At the DFT (r2SCAN) level, LaSc5In3 (space group P-62m) shows a field gradient Vzz (La) of 13.5 ×10²¹ V/m², a field gradient's asymmetry (La) of 0.00, a quadrupole coupling size (La) of 67.2 MHz and a highest NQR line (La) of 14.4 MHz.